Calculated properties

1. BeZn2Te3 [P3m1]: r²SCAN (remark: without LO-TO splitting) highest optical phonon frequency at Γ 462 cm⁻¹
2. Hg3ZnSeTe3 [Pm]: MACE-MPA-0 (machine-learned potential) (remark: without LO-TO splitting) highest optical phonon frequency at Γ 158 cm⁻¹
3. NbPd [Pmma]: GGA-PBEsol (remark: without LO-TO splitting) highest optical phonon frequency at Γ 219 cm⁻¹
4. TiPd3 [I4/mmm]: GGA-PBEsol (remark: without LO-TO splitting) highest optical phonon frequency at Γ 209 cm⁻¹